Calculated properties

With r2SCAN+rVV10, we obtain for the interface between Nb(110) and baddeleyite-type ZrO2(−111) an interfacial spacing d of 1.48 Å.

With r2SCAN+rVV10 with HSE06 band edges, we obtain for the interface between Pt(001) and Al-terminated LiAlO2(101) a Schottky barrier Φ_n of 4.05 eV.

Calculations on PtSn2(111) (Fm-3m) on C(111) (Fd-3m) with r2SCAN+rVV10 yield a minimum distance across the interface d_min of 2.16 Å.

With HSE06 + SOC, we obtain for the Zn0.625Cd0.375S0.625Se0.3125Te0.0625/ZnSe interface, coherently strained to (110)-oriented ZnSe a conduction band offset of ZnSe with respect to Zn0.625Cd0.375S0.625Se0.3125Te0.0625 of 0.285 eV, a valence band offset of Zn0.625Cd0.375S0.625Se0.3125Te0.0625 with respect to ZnSe of -0.148 eV, a computed energy gap of Zn0.625Cd0.375S0.625Se0.3125Te0.0625 of 2.186 eV and a computed energy gap of ZnSe of 2.323 eV.